With HSE06-D3(BJ)//r2SCAN+rVV10, we obtain for the reaction O-H* + SiMe3(NEt2) → O-SiMe3* + HNEt2 (first ligand exchange) on OH-terminated α-cristobalite SiO2(101), 4.9 single SiOH/nm² (periodic surface cell, 1.63 nm²) (remark: r2SCAN+rVV10 missed its lab check on barriers; the saddle covers only part of the step) a barrier height referenced to the adsorbed state of 0.64 eV, a TS energy vs. separated reactants of -0.40 eV, an E_a,rev (from adsorbed products) of 1.15 eV and an overall kinetic barrier for reaction and desorption (largest cumulative climb between any state and a later one) of 0.64 eV.

Calculations on the reaction SiF4(g) → SiF3* + F* (dissociative adsorption) at the two atoms of one dimer (bare Si and bare Si) on otherwise hydrogen-terminated Si(001)-2×1 surface (slab area 2.36 nm² per cell) with HSE06-D3(BJ)//r2SCAN+rVV10 (remark: r2SCAN+rVV10 missed its lab check on barriers) yield an E_act (adsorbed reactants → TS) of 0.33 eV, an energy of the transition state with respect to the infinitely separated reactants of 0.03 eV, a reverse barrier of 2.07 eV and an effective barrier (largest climb from any state to a later one along the reaction path) of 0.33 eV.

With HSE06-D3(BJ)//r2SCAN+rVV10, we obtain for the etch step (*Si)2GeF2 + HF(g) → (*Si)GeF3 + *SiH (HF breaking the Ge-Si back bond; once the site has reacted with 1 F2) on Si0.5Ge0.5(100)-(2×1) with one F per dimer atom (site with one Ge atom initially bonded to two F (1.72, 1.77 Å) and two Si (2.39, 2.40 Å), 1.22 nm² surface cell) (remark: r2SCAN+rVV10 missed its lab check on barriers; one random arrangement of the alloy) an E(TS) − E(adsorbed state) of 2.05 eV, an E_TS relative to the separated reactants of 1.63 eV and a reverse barrier of 1.71 eV.

Calculations on the reaction toluidine → toluidine* (which only swaps a proton with the surface; toluidine = p-toluidine) on amorphous HfO2 with 6.7 OH per nm² (1.19 nm² cell) with optB88-vdW//r2SCAN+rVV10 (remark: r2SCAN+rVV10 missed its lab check on barriers; one patch of a glass that a learned potential made; the step only swaps a proton, and leaves the molecule whole) yield a surface reaction barrier starting from the adsorbed state of 1.21 eV and an apparent activation energy relative to the separated reactants of -0.36 eV.

Calculations on the reaction PH3 → PH2* + H* (with the H going to the surface's N, opening one of the surface's Si-N bonds) on amorphous Si3N4 with 4.3 NH2 and 4.3 NH per nm² (1.16 nm² cell) with r2SCAN+rVV10 (remark: this method missed its lab check on barriers; an unconfirmed saddle; its edge-sharing tetrahedra may be unusually reactive; one patch of a glass that a learned potential made; the saddle may be that of another motion; the slab has a lower form) yield a surface reaction barrier starting from the adsorbed state of 1.04 eV and an apparent activation energy relative to the separated reactants of 0.71 eV.